Calculated properties

Q: What does r2SCAN give for orthorhombic Ce3In5 in Cmcm?
A: The Ce 5d projected DOS at the Fermi level (states/eV per Ce atom) is 0.94, the Ce 4f projected DOS at the Fermi level (states/eV per Ce atom) is 0.47, the In 5s projected DOS at the Fermi level (states/eV per In atom) is 0.031 and the In 5p projected DOS at the Fermi level (states/eV per In atom) is 0.36.

Task: estimate the r2SCAN result for La2Pt9Ga16 in Immm.
Answer: La 5d projected DOS at the Fermi level (states/eV per La atom) 0.45, La 4f projected DOS at the Fermi level (states/eV per La atom) 0.095, Pt 5d projected DOS at the Fermi level (states/eV per Pt atom) 0.18, Ga 4s projected DOS at the Fermi level (states/eV per Ga atom) 0.046 and Ga 4p projected DOS at the Fermi level (states/eV per Ga atom) 0.28

Task: estimate the r2SCAN result for monoclinic Ca2Au2InGa3 in Cm.
Answer: Ca 3d projected DOS at the Fermi level (states/eV per Ca atom) 0.27, Au 5d projected DOS at the Fermi level (states/eV per Au atom) 0.062, In 5s projected DOS at the Fermi level (states/eV per In atom) 0.042, In 5p projected DOS at the Fermi level (states/eV per In atom) 0.27, Ga 4s projected DOS at the Fermi level (states/eV per Ga atom) 0.043 and Ga 4p projected DOS at the Fermi level (states/eV per Ga atom) 0.28

Task: estimate the r2SCAN result for trigonal Ti2V3Mo4 in P-3m1.
Answer: Ti 3d projected DOS at the Fermi level (states/eV per Ti atom) 1.01, V 3d projected DOS at the Fermi level (states/eV per V atom) 1.03 and Mo 4d projected DOS at the Fermi level (states/eV per Mo atom) 0.69

Task: estimate the r2SCAN result for Dy3Fe2Si3 in Cmcm.
Answer: Dy 5d projected DOS at the Fermi level (states/eV per Dy atom) 0.51, Fe 3d projected DOS at the Fermi level (states/eV per Fe atom) 1.21 and Si 3p projected DOS at the Fermi level (states/eV per Si atom) 0.15

Q: What does r²SCAN+U give for tetragonal Cu3GeO4 in I-42m?
A: The Cu 3d projected DOS at the Fermi level (states/eV per Cu atom) is 0.35, the Ge 4s projected DOS at the Fermi level (states/eV per Ge atom) is 0.003, the Ge 4p projected DOS at the Fermi level (states/eV per Ge atom) is 0.007 and the O 2p projected DOS at the Fermi level (states/eV per O atom) is 0.094.

Q: What does r2SCAN give for tetragonal VPd3Cu2 in P4/mmm?
A: The V 3d projected DOS at the Fermi level (states/eV per V atom) is 1.49, the Pd 4d projected DOS at the Fermi level (states/eV per Pd atom) is 0.43 and the Cu 3d projected DOS at the Fermi level (states/eV per Cu atom) is 0.19.

Q: What does r2SCAN give for cubic YFeGa3 in Pm-3m?
A: The Y 4d projected DOS at the Fermi level (states/eV per Y atom) is 0.31, the Fe 3d projected DOS at the Fermi level (states/eV per Fe atom) is 1.11, the Ga 4s projected DOS at the Fermi level (states/eV per Ga atom) is 0.035 and the Ga 4p projected DOS at the Fermi level (states/eV per Ga atom) is 0.18.

Task: estimate the r2SCAN result for Nb2Ni3Rh3 in Pmmm.
Answer: Nb 4d projected DOS at the Fermi level (states/eV per Nb atom) 0.16, Ni 3d projected DOS at the Fermi level (states/eV per Ni atom) 0.66 and Rh 4d projected DOS at the Fermi level (states/eV per Rh atom) 0.50

Q: What does r2SCAN give for Tb4PtGa12 in Im-3m?
A: The Tb 5d projected DOS at the Fermi level (states/eV per Tb atom) is 0.24, the Pt 5d projected DOS at the Fermi level (states/eV per Pt atom) is 0.094, the Ga 4s projected DOS at the Fermi level (states/eV per Ga atom) is 0.051 and the Ga 4p projected DOS at the Fermi level (states/eV per Ga atom) is 0.12.

Task: estimate the r2SCAN result for MnGa6 in P21/m.
Answer: Mn 3d projected DOS at the Fermi level (states/eV per Mn atom) 0.78, Ga 4s projected DOS at the Fermi level (states/eV per Ga atom) 0.052 and Ga 4p projected DOS at the Fermi level (states/eV per Ga atom) 0.25

Task: estimate the r2SCAN result for SrFeAuP in P4/nmm.
Answer: Sr 4d projected DOS at the Fermi level (states/eV per Sr atom) 0.31, Fe 3d projected DOS at the Fermi level (states/eV per Fe atom) 0.52, Au 5d projected DOS at the Fermi level (states/eV per Au atom) 0.042 and P 3p projected DOS at the Fermi level (states/eV per P atom) 0.080

Q: What does r2SCAN give for tetragonal Ho11In6Ge4 in I4/mmm?
A: The Ho 5d projected DOS at the Fermi level (states/eV per Ho atom) is 0.44, the In 5s projected DOS at the Fermi level (states/eV per In atom) is 0.019, the In 5p projected DOS at the Fermi level (states/eV per In atom) is 0.39, the Ge 4s projected DOS at the Fermi level (states/eV per Ge atom) is 0.004 and the Ge 4p projected DOS at the Fermi level (states/eV per Ge atom) is 0.13.

Task: estimate the r2SCAN result for tetragonal Hf2WSi2 in P4/mbm.
Answer: Hf 5d projected DOS at the Fermi level (states/eV per Hf atom) 0.25, W 5d projected DOS at the Fermi level (states/eV per W atom) 0.52 and Si 3p projected DOS at the Fermi level (states/eV per Si atom) 0.066

Q: What does r2SCAN give for orthorhombic Sc6MgAg5 in Immm?
A: The Sc 3d projected DOS at the Fermi level (states/eV per Sc atom) is 0.94 and the Ag 4d projected DOS at the Fermi level (states/eV per Ag atom) is 0.061.

Task: estimate the r2SCAN result for orthorhombic CaCu5Ga2 in Immm.
Answer: Ca 3d projected DOS at the Fermi level (states/eV per Ca atom) 0.44, Cu 3d projected DOS at the Fermi level (states/eV per Cu atom) 0.11, Ga 4s projected DOS at the Fermi level (states/eV per Ga atom) 0.067 and Ga 4p projected DOS at the Fermi level (states/eV per Ga atom) 0.62